Simulation summary

With HSE06, we obtain for trivalent Si center back-bonded to two Si atoms and one O atom near the Si(001)/HfO2 interface (0.4 Å into the Si from interface 1, the upper (001) face of Si against HfO2, total charge 0, reaction: Si-F + H2O → Si-OH + HF) (remark: one path at one site in one model; an end point may not be fully relaxed; not checked against measurements) an IS energy vs. isolated neutral passivated site + H2O(g) of 0.13 eV and an E_final − [E(isolated neutral passivated site) + E(H2O, gas)] of 0.82 eV.